Computed values

polar orthorhombic (Pca21) Hf0.5Zr0.5O2 with Er on 6.25% of the cation sites and compensating vacancies on 1.56% of the O sites, (001) layer strained biaxially by -2%, random alloy modelled by a single Hf15Zr15Er2O63 SQS, no domain walls, long axis as 1 and polarization direction as 3, fluorite taken as the nonpolar reference | DFT-LDA (remark: not checked against measurements) | effective d33 of a film clamped by its substrate, along the film normal: -2.46 pm/V
NiAl(110) (clean surface), N atom (bonded to 2 C and Si, and to Al of the surface) of intact adsorbed SiH3(NEt2), adsorbate coverage of 1.08 per nm² | r2SCAN+rVV10 | N–C bond length: 1.49 Å | N–Si bond length: 1.83 Å | nitrogen–aluminum bond distance to the surface: 2.16 Å | height along the surface normal, measured from the adsorbate-free slab's topmost heavy atom: 2.3 Å
sinoite (disilicon dinitride oxide), substitutional lithium on the silicon site | r2SCAN meta-GGA | closest lithium–oxygen distance, charge state -1: 1.72 Å | Li dopant offset from the lattice site at q = -1: 0.20 Å | closest lithium–oxygen distance, charge state -2: 1.74 Å | Li dopant offset from the lattice site at q = -2: 0.24 Å | closest lithium–oxygen distance, charge state -3: 1.78 Å | Li dopant offset from the lattice site at q = -3: 0.11 Å
alpha-gallium nitride, pair made of substitutional lithium on the gallium site and substitutional germanium on the gallium site, charge -1, Cs symmetry, local vibrational mode: the highest of 8, mostly of atoms other than the defect's Li | r2SCAN meta-GGA (remark: may lie within the host's longitudinal optical band) | harmonic wavenumber shift Δν for ¹⁵N-for-¹⁴N substitution at one nitrogen atom 2.08 Å from the defect's lithium: -15.4 1/cm
cyclopentadiene adsorbed on Ru(10-11) | detailed balance with unit sticking on r2SCAN+rVV10//rev-vdW-DF2 (remark: the same calculation in rev-vdW-DF2 missed its lab check on binding energies; some starts fell apart, so it may be short-lived) | log10 k_des(200 °C) in s⁻¹: -15.6 | log10 k_des(300 °C) in s⁻¹: -9.7 | log10 k_des(400 °C) in s⁻¹: -5.6
bare Cu(111), reaction AlMe2(OiPr) → C5H12AlO* + H* (by C-H scission; AlMe2(OiPr) = isopropoxodimethylaluminium) at a full inhibitor layer of butanethiol (bound by BuSH → C4H9S* + ½ H2; 6.1 per nm²), less one molecule per cell,, 1.48 nm² cell | r2SCAN+rVV10 (remark: an unconfirmed saddle; the inhibitors move aside, over an unknown barrier) | d(C–H) of the reacting pair at the TS: 1.88 Å | d(H–Cu) of the reacting pair at the TS: 1.73 Å | d(C–Cu) of the reacting pair at the TS: 2.14 Å
an extra N atom in amorphous Ti42Si8N50, in one cell, at the most stable site, with nearby atoms Si 1.72, Ti 2.09, Ti 2.12, Ti 2.27, Ti 2.60 Å away, without zero-point energy | PBEsol on rescaled r2SCAN geometries (remark: not checked against measurements; the glass itself settled at a site, which makes this unsure; a learned potential made the glass) | energy of solution per solute atom at the most favorable site with respect to gas-phase N2: -2.15 eV
perovskite SrTiO3, (110) film clamped to the lattice of BaSnO3, space group Cc, pseudocubic axes a ≤ b | DFT (PBEsol) (remark: not checked against measurements) | unit cell parameter a: 3.957 Å | cell parameter along the b axis: 3.957 Å | unit cell parameter c: 4.122 Å | volume per formula unit: 64.32 Å3 | average inter-octahedral bond angle at the shared anions: 164.6 degrees | largest cell-angle deviation Δθ_max from 90°: 4.9 degrees
gas-phase dissociative ionization e⁻ + AlMe3(OH2) → AlMe3⁺ + H2O + 2 e⁻ | PBE0-D3(BJ)//ωB97X-D3(BJ) (remark: not checked against measurements) | thermochemical threshold at 0 K: 9.39 eV
*Al(CH3)F → *Al(CH3) + *F over W(110) | rev-vdW-DF2 | transition-state Al–F bond length for the bond being broken: 3.17 Å | TS imaginary mode frequency with a frozen slab (absolute value): 27 1/cm | q_Bader(ads) at the TS: 0.07 e | ZPE(TS) − ZPE(reactant state): -0.02 eV
monoclinic ZrO2(010) sandwiched between TiN(001) electrodes with an excess of 5.5 O atoms/nm², Zr atom (bonded to 6 O at 2.05 to 2.15 Å; 3.5 Å from the defect's centre; 3.4 Å into the monoclinic ZrO2(010) from the electrode's outer plane) at La on Zr's site (2.8 Å into the monoclinic ZrO2(010) from the electrode's outer plane) in a stack | PBEsol ΔSCF on r2SCAN geometries (remark: atoms' shifts narrowly missed their lab check; one small model of the interface; includes a wider rearrangement of the stack; a final state screened by an electron from the metal, up to 1 eV under the poorly screened one; the shift's zero is unsure by a few tenths of an eV) | binding-energy shift of the Zr 3d photoelectron line from its mean position in defect-free m-ZrO2(010) at 3–5.5 Å from the metal: -0.15 eV | initial-state component of the Zr 3d CLS vs. the mean line in pristine m-ZrO2(010) at 3–5.5 Å from the metal: -0.05 eV | Zr 3d ΔBE, final-state part (ref. mean line 3–5.5 Å from the metal in defect-free m-ZrO2(010)): -0.10 eV
amorphous multicomponent oxide with In, Ga and Zn cations in a mole ratio of 1:2:1, metal with a share of the trapped electrons at an O vacancy holding one H (charge -1; with two electrons trapped on metals) | HSE06 on r2SCAN geometries (remark: such values missed their lab check, which had only other elements; a learned potential made the glass; some sites may ionize in a larger cell; some sites aren't minima in HSE06; some sites include a lasting rearrangement of the glass; most sites are probably less stable than at charge +1) | site-averaged magnitude of C_Q for ¹¹⁵In (11 sites with In in that position): 327 MHz | minimum magnitude of the ¹¹⁵In quadrupolar coupling constant C_Q over 11 In sites: 111 MHz | ¹¹⁵In C_Q magnitude (max. of 11 In sites): 406 MHz | 1σ variation over 11 In sites in the unsigned ¹¹⁵In NMR quadrupolar coupling C_Q: 87 MHz
rutile (titanium dioxide), pair made of a missing oxygen atom and substitutional aluminum on the titanium site, charge 0, spin 1/2, about C1 symmetry, nucleus: Ti with 6 O at 1.99 to 2.08 Å, with the most spin | PBEsol on HSE06 geometries | ∫(ρ↑ − ρ↓) dV over the atom's Voronoi cell: 0.405 electrons
an extra O atom in amorphous Ru37Ta37N26, in one cell, at the most stable site, with nearby atoms Ru 2.04, Ta 2.05, Ta 2.11, Ta 2.12 Å away, without zero-point energy | PBEsol on rescaled r2SCAN geometries (remark: not checked against measurements; a learned potential made the glass) | solution energy per atom at the most stable site relative to triplet O2 gas: -3.28 eV
neutral Ca atom interacting with a neutral Mn atom in vacuum, lowest-energy spin-unrestricted solution found | scalar-relativistic r2SCAN | ⟨S²⟩ at 0.5 Å: 0.76 | ⟨S²⟩ at 0.6 Å: 0.75 | ⟨S²⟩ at 0.7 Å: 0.75 | ⟨S²⟩ at 0.8 Å: 0.75 | ⟨S²⟩ at 0.9 Å: 0.75 | ⟨S²⟩ at 1 Å: 0.75
OH substituting for Se in freestanding single-layer InSe | rev-vdW-DF2 (remark: a lower bound, as the guest's own compounds aren't counted; not checked against measurements) | formation energy of the neutral defect under In-rich conditions, with O from O2 gas and H from H2 gas: -1.90 eV | formation energy of the neutral defect under Se-rich conditions, with O from O2 gas and H from H2 gas: -1.01 eV
gas-phase dissociative ionization e⁻ + GaCl2(Me-amd) → GaCl2⁺ + Me-amd + 2 e⁻, Me-amd: N,N'-dimethylacetamidinato | ωB97M-V//ωB97X-D3(BJ) (remark: not checked against measurements) | thermochemical threshold at 0 K: 12.23 eV
SiO2(101) (α-cristobalite, 4.9 single silanols/nm²), band of the antisymmetric deformation of CH3 bonded to In (4 modes per cell) at the reacting site after the step O-H* + InMe3 → O-InMe2* + CH4, 1.6 nm² supercell | r2SCAN+rVV10 (remark: not checked against measurements; the product may have lower forms) | IR intensity per cell with the field normal to the surface: 2.7 km/mol
the reactant complex of the gas-phase reaction Al(CH3CH(CH3)O)(CH3)2 + Si(NH2)(OSiH3)3 → Al(CH3)2(NH2) + Si(OSiH3)3(OCH(CH3)2), singlet; second reactant: a molecular model of an amino group on oxide; surface modeled: silicon oxynitride | ωB97X-D3(BJ) | Al-O internuclear distance for the bond broken in going from reactants to products: 1.77 Å | Mayer bond order of the reaction's scissile Al–O bond: 0.84 | Si-N internuclear distance for the bond broken in going from reactants to products: 1.77 Å | Mayer bond order of the reaction's scissile Si–N bond: 1.04 | Al–N distance (bond formed in the reaction): 2.04 Å | Mayer bond order of the Al–N bond formed in the reaction: 0.56
zinc-blende silicon carbide, substitutional rhodium on the carbon site, [defect] = 1×10²⁰ cm⁻³, q = +1, ignoring scattering from mobile carriers | HSE06 (partly with r2SCAN force constants) + T-matrix and Boltzmann transport (remark: the same calculation in r2SCAN missed its lab check on dopants that give free carriers; from a small supercell, whose images affect the defect strongly) | average phonon-defect scattering rate at 2 THz due to the mass difference only: 0.86 ns⁻¹ | average phonon-defect scattering rate at 3 THz due to the mass difference only: 6.5 ns⁻¹ | average phonon-defect scattering rate at 4 THz due to the mass difference only: 42 ns⁻¹ | average phonon-defect scattering rate at 6 THz due to the mass difference only: 350 ns⁻¹ | average phonon-defect scattering rate at 8 THz due to the mass difference only: 91 ns⁻¹ | average phonon-defect scattering rate at 12 THz due to the mass difference only: 69 ns⁻¹
an isolated pair of neutral Rh and Xe atoms, lowest electronic state found, spin-unrestricted | scalar-relativistic r2SCAN | 2M_S at R = 1.4 Å: 1 | 2M_S at R = 1.5 Å: 1 | 2M_S at R = 1.6 Å: 1 | 2M_S at R = 1.8 Å: 1 | 2M_S at R = 2 Å: 1 | 2M_S at R = 2.2 Å: 1
beryllium telluride (F-43m), (111) lamella of four hexagonal-stacked layers, both boundaries taken together, periodic images 52 Å apart | TASK on r2SCAN geometries (remark: not checked against measurements; a shift away from the gap comes only from the repetition) | computed bandgap narrowing: -0.005 eV | VBM shift relative to the perfect crystal: 0.036 eV | conduction band minimum relative to that of the pristine bulk: 0.041 eV
gas-phase dissociative ionization e⁻ + InMe3(CO) → InMe2(CO) + CH3⁺ + 2 e⁻ | PBE0-D3(BJ)//ωB97X-D3(BJ) (remark: not checked against measurements) | thermochemical threshold at 0 K: 12.62 eV
B27-titanium monoboride, grain-boundary-free, perfectly rough surfaces (p = 0), orientationally averaged | r2SCAN + a Boltzmann size-effect model (remark: not checked against measurements; its bulk resistivity comes from a calculation that missed its lab check) | resistivity at 295 K for a film thickness of 5 nm: 32.5 μΩ-cm | resistivity at 295 K for a film thickness of 10 nm: 25.7 μΩ-cm | resistivity at 295 K for a film thickness of 20 nm: 22.3 μΩ-cm | resistivity at 295 K for a film thickness of 50 nm: 20.3 μΩ-cm